{"formula": "BeSiP2", "sg": "I-42d", "case": "carriers: electrons", "xc": "PBEsol, with HSE06's band energies", "electron mobility μ_e along the most favorable axis, from full electron–phonon matrix elements [cm²/(V s)]": 560, "μ_e ⊥ c (tetragonal, trigonal or hexagonal) [cm²/(V s)]": 550, "electron mobility along the c axis of a tetragonal, trigonal or hexagonal crystal [cm²/(V s)]": 560, "electron weighted mobility μ_w (mobility × DOS mass^(3/2)) [cm²/(V s)]": 470, "momentum relaxation time τ_m of electrons [fs]": 110, "absolute value of the Seebeck coefficient S at n = 10¹⁸ cm⁻³ (n-type, same model) [uV/K]": 440}